We ran PBEsol on S incorporated on the Se sublattice in NaGdSe2 (sodium gadolinium selenide) in R-3m, rhombohedral (doped with 12.5% sulfur) and found that its lattice constant a is 4.113 Å, its lattice constant c is 20.52 Å, its mean distance from the doped site to its 6 nearest neighbours is 2.898 Å and its change in volume per atom is -1.370 %.
When Ru2Ta2C3 in P-1 is calculated with PBEsol, the volume is 11.6 Å³/atom.